zinc blende SiGe, interstitial vanadium diffusion, an ordered alloy, path: the lowest for long-range travel, charge +2 by DFT (r2SCAN) (remark: not checked against measurements) → migration barrier at a hydrostatic volumetric strain of -1.5% 1.516 eV, migration barrier at a hydrostatic volumetric strain of +1.5% 1.379 eV, E_m at -2% biaxial (001) in-plane strain, most favourable orientation 1.520 eV, E_m at +2% biaxial (001) in-plane strain, most favourable orientation 1.298 eV, diffusion barrier for the most favourable orientation under uniaxial [110] loading, strain -1% 1.449 eV, diffusion barrier for the most favourable orientation under uniaxial [110] loading, strain +1% 1.404 eV
α-AlF₃(01-12) + 1 AlF₃, reaction Al* + 3 F* + 2 NH3(g) → AlF3(NH3)2(g) at the added Al atom (originally bonded to 5 F), cell area 1.92 nm² by r2SCAN+rVV10 (remark: not checked against measurements) → energy change of the overall reaction per etched atom 0.67 eV
2-atom W cluster on the unpassivated (001) surface of β-Mo₂N-type tetragonal W₂N, lowest-energy structure found, unreacted with the surface by RPBE (remark: the same calculation in r2SCAN+rVV10 missed its lab check; rests on an intact structure that is metastable against reacting with the surface; the surface is metastable, as it has a lower form) → energy gain per atom on clustering of isolated adatoms (positive if clustering is favourable) 0.18 eV, adatom detachment energy (one atom, final state an isolated adatom) 0.36 eV, excess energy per atom relative to the bulk metal 2.31 eV, binding energy per atom relative to free atoms (positive = bound) 5.34 eV
one F atom on free-standing monolayer h-BN with a divacancy, where it lands by RPBE-D3(0) on r2SCAN+rVV10 geometries (remark: bonds of the sheet break open) → total magnetization 1 μ_B
substitutional N on the O site in amorphous Ga-Zn-O (Ga:Zn = 1:2), O site with d(O–Ga) = 1.82 Å and d(O–Zn) = 1.92, 1.99 Å in the defect-free cell by DFT (r2SCAN) (remark: a learned potential made the glass; not checked against measurements, and a related check on crystals missed; one site in one model) → transition level ε(1+/1-) measured from the VBM 0.42 eV
atomic Al overlayer on CoAl(110) with both Al and Co exposed, A = 0.91 nm² by optB88-vdW//rev-vdW-DF2 (remark: not checked against measurements) → mean formation energy per adsorbate under Al-rich conditions (μ_Al of the bulk solid) at 1.1 nm⁻² -0.60 eV, mean formation energy per adsorbate under Al-rich conditions (μ_Al of the bulk solid) at 4.4 nm⁻² -0.60 eV, mean formation energy per adsorbate under Al-rich conditions (μ_Al of the bulk solid) at 6.6 nm⁻² -0.61 eV, mean formation energy per adsorbate under Al-rich conditions (μ_Al of the bulk solid) at 8.8 nm⁻² -0.59 eV, mean formation energy per adsorbate under Al-rich conditions (μ_Al of the bulk solid) at 11.0 nm⁻² -0.56 eV, mean formation energy per adsorbate under Al-rich conditions (μ_Al of the bulk solid) at 13.2 nm⁻² -0.53 eV
fluorinated β-Ga₂O₃(010) with 11.6 F/nm², reaction Ga* + 3 F* + Si(CH3)3(OCH3)(g) → Ga vacancy + GaF2(OCH3)(g) + SiF(CH3)3(g) at a top Ga atom (originally bonded to 3 F and 2 O), cell area 1.37 nm² by r2SCAN+rVV10 (remark: this method missed its lab check on which materials etch; the surface is metastable, as it has a lower form) → energy change of the overall reaction per etched atom 4.63 eV
gaseous WCl⁺, cation of: tungsten monochloride by ωB97M-V//ωB97X-D3(BJ) → ground-state 2S + 1 value 5